Computed values

When the gas-phase dissociative ionization e⁻ + ZnHI → ZnI + H⁺ + 2 e⁻ is calculated with CCSD(T)//ωB97X-D3(BJ) (remark: not checked against measurements), the 0 K thermochemical limit for the reaction is 16.87 eV.
We ran DFT (LDA) on Nb-substituted CaTiO3 perovskite (2 Nb replacing Ti, 1 Ca vacancy, 8-f.u. cell) (lowest-energy config. found, stress = 0, SG P1, pseudocubic a ≤ b ≤ c, single domain, 0 K, const. strain) (remark: the same calculation in r2SCAN+rVV10 missed its lab check; the cell is polar, so this may be a frozen ferroelectric's response; r2SCAN+rVV10 overestimates undoped CaTiO3's permittivity) and found that its smallest principal static dielectric constant ε_s,min is 74.2, its principal static dielectric constant ε_2 (ε_1 ≤ ε_2 ≤ ε_3) is 104 and its largest principal static dielectric constant is 126.
When the unimolecular decomposition of CH2OH(g) to HCHO(g) and H(g) (parent molecule: hydroxymethyl radical) is calculated with B2GP-PLYP-D3(BJ)//ωB97X-D3(BJ) (remark: not checked against measurements), the D_0 is 1.19 eV.
When the gas-phase reaction PMe2(iBu) → PMe2 + iBu is calculated with PBE0-D3(BJ), the reaction enthalpy for bond cleavage at 298 K is 289.0 kJ mol⁻¹ and the ΔrS(298 K, 1 bar) is 193 J/(mol K).
We ran DFT-r2SCAN on Cu on Ta's site in amorphous Ta4N (mean over sites) (remark: not checked against measurements; a learned potential made the glass; sites were chosen for an easy hop of the host's atom) and found that its energy barrier for hopping into an adjacent Ta vacancy is 0.56 eV.
When a single Cu adatom on C2/m CuAl(001) with mixed Al/Cu termination (ideally cleaved surface, lowest-energy termination, cell angle β = 125°) is calculated with DFT-PBEsol (remark: not checked against measurements), the effective formation energy (stoichiometric bulk reference, 300 °C) is 0.88 eV.
We ran r²SCAN-D4//ωB97X-D3(BJ) on the gas-phase dissociative electron attachment e⁻ + Ge(OAc)2 → Ge(OAc)⁻ (rearranged) + OAc (remark: not checked against measurements) and found that its 0 K thermochemical limit for the reaction is 3.04 eV.
When the reaction Al(iPr-amd)I2* → Al(iPr-amd)I* + I* on Al/Co-terminated CoAl(110) (iPr-amd: N,N'-diisopropylacetamidinate) is calculated with r²SCAN+rVV10//rev-vdW-DF2 (remark: the same calculation in rev-vdW-DF2 missed its lab check; the program warned about an electronic state; the slab's lower magnetic state isn't used), the E_TS relative to the gas-phase reactant is -3.65 eV.
When the substitution of NO3⁻ for H2O in aqueous [Bi(H2O)8]³⁺ to form [Bi(NO3)(H2O)7]²⁺ (ligand, in any protonation state: nitrate) is calculated with ωB97M-V/C-PCM//B3LYP-D4 with no outer waters (remark: the same calculation in ωB97M-V/SMD missed its lab check), the log K for binding at 25 °C is 4.6.
We ran DFT-HSE06 on the V_N-F_O complex in sinoite (Si2N2O) (charge -1, spin 1/2, about C1 symmetry, nucleus: Si with 1 O at 1.66 Å, 2 N at 1.78 to 1.81 Å and 1 Si at 2.52 Å, 3.01 Å from the atom with the most spin) and found that its atomic spin population (Voronoi partitioning) is 0.130 electrons, its PAW-sphere s spin population of the atom is -0.002 electrons, its net p-electron spin within the atom's projector augmented-wave sphere is 0.017 electrons and its d contribution to the site's PAW-sphere spin magnetisation is 0.019 electrons.
We ran r²SCAN ΔSCF on r²SCAN+rVV10 geometries on a surface Mo atom (bonded to 10 Mo, and to Cl of the adsorbate; level with the adsorbate-free surface's top heavy atom; one of 4 alike) beside reacted BCl3 (split into BCl (on Mo) and 2 × Cl (on Mo)) on clean (110) surface of molybdenum (at a coverage of 0.89/nm²) (remark: its lab check passed, but had no case like this; other products may be lower) and found that its Mo 3d5/2 binding energy (referenced to the Fermi level, calibrated to one measured line) is 227.75 eV, its Mo 3d5/2 core-level shift with respect to the substrate line is -0.14 eV, its Mo 3d5/2 XPS shift due to initial-state effects, measured from the substrate's own peak is 0.00 eV and its final-state term of ΔE_B(Mo 3d5/2) relative to the substrate peak is -0.14 eV.
We ran transition-state theory on rev-vdW-DF2//r²SCAN+rVV10 (no better than guessing on published processes) on the initial uptake of MoCl5 after the inhibitor butanal (100 Pa; a full layer wherever it stays) on clean Mo(110) vs. amorphous HfO2 with 6.7 OH/nm² (precursor pressure of 10 Pa) (remark: this method missed its lab check on sticking probabilities; first steps on ideal surfaces, not a film's selectivity; one patch of a glass that a learned potential made; this approach missed its lab check on selectivity; uptake on HfO2 is rough; uptake on Mo(110) is rough) and found that its log10 of the ratio of the uptake rate on Mo(110) to that on HfO2 at 250 °C is -6.5.